Calculations on Pd substituting for one Rh atom in the outermost plane of stepped Rh(211) with r2SCAN+rVV10 on rescaled rev-vdW-DF2 geometries (remark: the same calculation in rev-vdW-DF2 missed its lab check on pure metals; the slab may have a lower magnetic state) yield an energy to replace one rhodium atom with palladium using the elemental solids as reservoirs of -0.42 eV and a ΔE_seg (this site minus the equivalent site at 4.5 Å depth) of -0.74 eV.

Calculations on Hf_Al in NiAl(100) (Al-terminated, top-plane site) with RPBE on rescaled rev-vdW-DF2 geometries (remark: the same calculation in rev-vdW-DF2 missed its lab check on pure metals; the clean slab may be magnetic) yield an energy to replace one aluminum atom with hafnium using the elemental solids as reservoirs of 0.16 eV.

With r2SCAN+rVV10 on rescaled rev-vdW-DF2 geometries, we obtain for one gallium atom incorporated on the nickel sublattice of NiSi at 3.3 Å below the Ni/Si-terminated (010) face (indexed with b < a < c) (remark: the same calculation in rev-vdW-DF2 missed its lab check on pure metals) an incorporation energy of Ga in place of Ni (Ga supplied by gaseous GaH3 minus 3/2 H2, removed atom added to the ferromagnetic Ni crystal) of 0.88 eV and a ΔE_seg (this site minus the equivalent site at 5.0 Å depth) of -0.10 eV.

Calculations on substitutional Nb at a lattice site 2.0 Å below the ferromagnetic Ni(111) surface with BEEF-vdW on rescaled rev-vdW-DF2 geometries (remark: the same calculation in rev-vdW-DF2 missed its lab check on pure metals) yield a formation energy of substitutional Nb on the Ni site, referenced to solid Nb and ferromagnetic solid Ni of -0.94 eV and a ΔE_seg (this site minus the equivalent site at 4.0 Å depth) of -0.29 eV.

Calculations on B substituted at the Ti position in non-crystalline Ru50Ti50 (site-averaged) with PBEsol on r2SCAN geometries (remark: not checked against measurements; a learned potential made the glass; only 1 site gave a value) yield a substitutional formation energy referenced to bulk B and bulk Ti of 1.24 eV.

With r2SCAN+rVV10 on rescaled rev-vdW-DF2 geometries, we obtain for a single Pd dopant replacing a host atom 2.3 Å under the Ru(10-11) surface (remark: the same calculation in rev-vdW-DF2 missed its lab check on pure metals) an energy to replace one ruthenium atom with palladium using the elemental solids as reservoirs of 0.89 eV and a ΔE_seg (this site minus the equivalent site at 4.4 Å depth) of 0.34 eV.

Calculations on Zr in place of one Mo atom 4.6 Å below the Si-terminated hexagonal MoSi2(10-11) surface with RPBE on rescaled rev-vdW-DF2 geometries (remark: the same calculation in rev-vdW-DF2 missed its lab check on pure metals) yield an energy to replace one molybdenum atom with zirconium using the elemental solids as reservoirs of 0.24 eV.

Calculations on a single Zr-for-Pt substitution 1.0 Å under the terminating Si plane of PtSi(011) (indexed with b < a < c) with rev-vdW-DF2 (remark: this method missed its lab check on pure metals) yield an energy to replace one platinum atom with zirconium using the elemental solids as reservoirs of 0.40 eV and a ΔE_seg (this site minus the equivalent site at 4.0 Å depth) of -0.15 eV.

Calculations on substitutional Ir at a top-layer Al site of the Al/Co-terminated CoAl(110) surface with r2SCAN+rVV10 on rescaled rev-vdW-DF2 geometries (remark: the same calculation in rev-vdW-DF2 missed its lab check on pure metals; the slab may have a lower magnetic state) yield an energy to replace one aluminum atom with iridium using the elemental solids as reservoirs of 1.82 eV and a ΔE_seg (this site minus the equivalent site at 4.1 Å depth) of -0.87 eV.

Calculations on a single Nb-for-Ta substitution 4.2 Å under the terminating Si plane of TaSi2(10-12) with r2SCAN+rVV10 on rescaled rev-vdW-DF2 geometries (remark: the same calculation in rev-vdW-DF2 missed its lab check on pure metals) yield an energy to replace one tantalum atom with niobium using the elemental solids as reservoirs of -0.23 eV.

With r²SCAN, we obtain for B on Ta's site in amorphous Ta75Si25 (mean over sites) (remark: not checked against measurements; a learned potential made the glass) a substitutional formation energy referenced to bulk B and bulk Ta of 1.02 eV.

Calculations on substitutional Ge at the Ti site 0.6 Å below the Si/Ti-terminated C54-TiSi2(131) surface (axis convention a < b < c, Ge relaxes away from the substitutional site) with BEEF-vdW on rescaled rev-vdW-DF2 geometries (remark: the same calculation in rev-vdW-DF2 missed its lab check on pure metals) yield an energy to replace one titanium atom with germanium using the elemental solids as reservoirs of 2.61 eV and a ΔE_seg (this site minus the equivalent site at 4.6 Å depth) of -1.45 eV.